Simulation summary

- a-Ta₂O₅ with a surface OH coverage of 4.7 per nm², reaction [C4H9O3P]H* + MoO2Cl2 → [C4H9O3P]MoO2Cl* + HCl at a full inhibitor layer of butylphosphonic acid (bound by BuPO3H2 + OH* → PC4H10O3* + H2O; 4.7 per nm²), 1.27 nm² supercell, gas pressure 10 Pa: transition-state theory on ωB97M-V//r²SCAN+rVV10 (remark: not checked against measurements; one patch of a glass that a learned potential made; the slab has a lower form; with estimated vibrations) log10 of the net rate per site in s⁻¹, ignoring competing reactions (250 °C) -3.0, log10 of the net rate per site in s⁻¹, ignoring competing reactions (400 °C) -2.4, log10 of the net rate per site in s⁻¹, ignoring competing reactions (550 °C) -1.9
- a-SiO₂ with a surface OH coverage of 4.1 per nm², reaction O-H* + Ru(EtCp)2 → O-Ru(EtCp)* + EtCpH (Ru(EtCp)2 = bis(ethylcyclopentadienyl)ruthenium) at a full inhibitor layer of (diethylamino)trimethylsilane (bound by SiMe3(NEt2) + H* → SiC3H9* + C4H11N; 2.8 per nm²), 1.45 nm² supercell, gas pressure 10 Pa: transition-state theory on ωB97M-V//r²SCAN+rVV10 (remark: not checked against measurements; from a constrained structure, not a true saddle; one patch of a glass that a learned potential made; the final products' energy is unknown; the slab has a lower form; with estimated vibrations) log10 of the net rate per site in s⁻¹, ignoring competing reactions (150 °C) -64.7, log10 of the net rate per site in s⁻¹, ignoring competing reactions (250 °C) -53.0, log10 of the net rate per site in s⁻¹, ignoring competing reactions (350 °C) -45.0
- β-Si₃N₄(0001) with 6.0 OH/nm² and 6.0 NH/nm², reaction O-H* + Ru(chd)(CO)3 → O-Ru(CO)3(chd·H)* (Ru(chd)(CO)3 = tricarbonyl(1,3-cyclohexadiene)ruthenium), 1.50 nm² supercell, gas pressure 10 Pa: transition-state theory on ωB97M-V//r²SCAN+rVV10 (remark: r2SCAN+rVV10 missed its lab check on sticking probabilities; a lower path may exist; the product can fall back, so it assumes a further step that takes 1 s; the slab has a lower form; with estimated vibrations) log10 of the net rate per site in s⁻¹, ignoring competing reactions (150 °C) -12.8, log10 of the net rate per site in s⁻¹, ignoring competing reactions (250 °C) -13.0, log10 of the net rate per site in s⁻¹, ignoring competing reactions (350 °C) -13.2, log10 of the net rate per site in s⁻¹, ignoring competing reactions (450 °C) -13.3
- bare TiN(100), reaction Mo(cht)(CO)3 → C10H7MoO3* + H* (by C-H scission, on the surface's metal atoms; Mo(cht)(CO)3 = tricarbonyl(cycloheptatriene)molybdenum) at a full inhibitor layer of butanethiol (bound by BuSH → C4H9S* + ½ H2; 5.6 per nm²), less one molecule per cell,, 1.78 nm² cell, gas at 10 Pa: transition-state theory on rev-vdW-DF2//r²SCAN+rVV10 (remark: not checked against measurements; from a constrained structure, not a true saddle; the final products' energy is unknown; the inhibitors move aside, over an unknown barrier; the reference layer relaxed to a lower form; with estimated vibrations) log10 of the net rate per site in s⁻¹, ignoring competing reactions (150 °C) -38.8, log10 of the net rate per site in s⁻¹, ignoring competing reactions (250 °C) -32.0, log10 of the net rate per site in s⁻¹, ignoring competing reactions (350 °C) -27.4